Simulation summary

HfLa₄As₅ in I4
functional: PBEsol
mean atomic volume: 26.3 Å3/atom

RhRu₅Ta₆ in C2/m
functional: PET-OMat-S (machine-learned potential)
mean atomic volume: 16.0 Å3/atom